Calculated properties

Q: What does DFT-PBEsol give for HgGeF₆ (space group No. 148)?
A: The formation energy is -2.07 eV per atom.

Q: What does DFT-r2SCAN give for In4GeS3 (space group I4/mmm) (+2% uniaxial strain along [100])?
A: The volume is 22.3 Å³ per atom.

Task: estimate the DFT-PBEsol result for Co₃PtSi₄ (space group No. 146).
Answer: resistivity at 300 K 41.2 μΩ cm

Task: estimate the evGW0@r2SCAN result for Ga2BP3 (space group P3m1).
Answer: theoretical smallest direct gap 1.847 eV

Task: estimate the DFT-HSE06 result for Nb₄Au (space group No. 12).
Answer: density of states within about 0.2 eV of the Fermi level 0.711 states/eV per atom

Q: What does DFT-HSE06 give for TaTiRu₁₀ (space group No. 44)?
A: The formation energy is -0.13 eV per atom.

Q: What does GFN1-xTB (tight binding) give for YGa₃N₄ (space group No. 25) (with the lattice vectors of InGa₃N₄) (remark: without LO-TO splitting)?
A: The highest zone-center phonon frequency is 498 cm⁻¹.

Task: estimate the DFT-r2SCAN result for RbCl₂F (space group No. 123) (remark: without LO-TO splitting).
Answer: highest zone-center phonon frequency 447 cm⁻¹

Task: estimate the DFT-PBEsol result for Al4PAs2Sb (space group Pmm2).
Answer: longitudinal speed of sound in a polycrystal 5.769 km/s, transverse speed of sound in a polycrystal 3.236 km/s and elastic Debye temperature 373.6 K

Q: What does vdW-DF3-opt2 give for BaAgI2Br (space group C2) (remark: doubtful: it includes the strain energy of another functional's geometry)?
A: The energy of mixing from BaAgI3 and BaAgBr3 in the C2/m structure is 14.24 meV/atom.

Task: estimate the DFT-PBEsol result for Cd₃ZnS₃Te (space group No. 6) (under biaxial strain of -1% in the (010) plane).
Answer: lowest optical phonon at the zone centre (negative if imaginary) 39.26 cm⁻¹

Q: What does PET-OMat-S (machine-learned potential) give for GaAl₄Sb₂As₃ (space group No. 160)?
A: The formation energy is -0.29 eV per atom.

Q: What does r2SCAN+rVV10 give for CoSn₂I₆ (space group No. 12)?
A: The formation energy is -0.67 eV per atom.

Task: estimate the DFT-HSE06 result for YMgLa₂ (space group No. 225) (with the lattice vectors of CaMgLa₂).
Answer: density of states within about 0.2 eV of the Fermi level 1.046 states/eV per atom and mean Fermi velocity 3.638 10⁵ m/s

Task: estimate the DFT-HSE06 result for CoPt₇ (space group No. 225) (remark: doubtful).
Answer: lowest optical phonon at the zone centre (negative if imaginary) 80.61 cm⁻¹

Task: estimate the PET-OMat-S (machine-learned potential) result for Pt₂CdGa (space group No. 123).
Answer: formation energy -0.48 eV per atom

Q: What does HSE12s give for Sc2CrAuC (space group P4/mmm) (at 4 GPa)?
A: The volume is 15.9 Å³ per atom.

Task: estimate the PET-MAD-S 1.6 (machine-learned potential) result for CsLi₂SbBr₆ (space group No. 148).
Answer: volume 36.3 Å³ per atom

Q: What does DFT-HSE06 give for Si₂SeS₂ (space group No. 9)?
A: The theoretical band gap is 2.78 eV.

Q: What does DFT-PBEsol give for Zr₂Nb₂CN₃ (space group No. 99) (remark: without LO-TO splitting)?
A: The highest zone-center phonon frequency is 652 cm⁻¹.

Task: estimate the vdW-DF3-opt2 result for CaMgO₂ (space group No. 129).
Answer: volume 12.7 Å³ per atom

Q: What does DFT-PBEsol give for ordered Ge₀.₅Si₀.₅C (space group No. 160) (with the lattice vectors of TiSiC₂)?
A: The theoretical smallest direct gap is 2.582 eV.

Q: What does MACE-MPA-0 (machine-learned potential) give for Sr₂ScAuO₆ (space group No. 225)?
A: The longitudinal speed of sound in a polycrystal is 6.071 km/s, the transverse speed of sound in a polycrystal is 3.328 km/s and the elastic Debye temperature is 464.8 K.

Q: What does DFT (LDA) give for V₃Mo₂Rh (space group No. 123) (with the lattice vectors of Ta₃Mo₂Rh)?
A: The density of states within about 0.2 eV of the Fermi level is 0.984 states/eV per atom.